DFT results

We ran DFT-PBE on a film with its surfaces parallel to the (010) planes of TiSi (~8 Å thick, outermost Ti replaced by Ta) and found that its work function is 3.94 eV.